Calculated properties

Y2AuZn7 (space group P-4m2), neutral Zn vacancy (site 4 of 5), 30-atom cell
functional: r2SCAN meta-GGA
mean outward relaxation of the nearest neighbours around the defect: -0.147 Å
largest displacement of a host atom: 0.159 Å

Ba₃LaAg₄ (space group P4/mmm), neutral La interstitial (Laᵢ), cell size N_atoms = 32
functional: HSE06 hybrid DFT
DOS within ~0.4 eV of E_F: 0.700 states/eV per atom

rock-salt yttrium(III) nitride, Pb-for-Y substitution (PbY), 1 in every 16 substituted
functional: DFT-LDA
remark: doubtful
net spin magnetisation per cell: 0.368 μB
largest on-site spin moment: 0.062 μB

SnZnS2, Cu substituting for Zn in a sheet, 1 in 8
functional: HSE06 hybrid DFT
calculated maximum gap around the Fermi energy: 1.618 eV
calculated gap between the highest occupied and lowest unoccupied levels: 0.792 eV
net spin magnetisation per cell: 1 μB
largest on-site spin moment: 0.326 μB

Tl2HgSnTe4 (space group I-42m), (100) surface, 16.8 Å film
functional: HSE06 hybrid DFT
valence band maximum below the vacuum level: 5.57 eV

ZrSnO₄(1 0 0) surface (space group I4̄m2), 4.0 Å thick film
functional: r2SCAN meta-GGA
surface energy γ: 1.00 J/m^2

stannite copper zinc tin selenide
functional: HSE06 hybrid DFT
remark: doubtful
calculated maximum gap around the Fermi energy: 0.672 eV
measured: Cu2ZnSnSe4 (I-4): band gap 1.05 eV (single crystal, electrolyte electroreflectance)

MgSc₄AgZn₂(112̄0) surface (space group R3̄m), 9.6 Å thick film
functional: HSEsol
WF: 3.93 eV